First-principles data

Compound, Functional, Remark, Ideal work of separation [J/m2]
YScO3(110) covered by Zr(0001), r2SCAN+rVV10, this method failed a lab check: work of separation, 2.40